Rh₂NiPtAl₄ (Amm2, no. 38), pressurized to 10 GPa by OFR2 (remark: doubtful: the average over energy may be far from the value at the Fermi level itself, and can even change the other way) → density of states within about 0.2 eV of the Fermi level 0.366 states/eV per atom
Hg₂Be₃Se₅ (R3m, no. 160) by DFT-HSE06 → calculated band gap 0.78 eV
Al₄SnSb₂Se (I4̄2m, no. 121), in the Ga₄SnSb₂Se lattice by DFT-PBEsol → hole mass (harmonic mean over directions) 0.232 m_e, shear modulus (Hill average) 26.80 GPa, Young's modulus (Hill average) 69.24 GPa, elastic constant C11 79.38 GPa, elastic constant C12 44.61 GPa
Al₂SSe₂ (Cc, no. 9), under uniaxial strain of +1% in the [001] direction by MACE-MPA-0 (machine-learned potential) → volume 24.9 Å³ per atom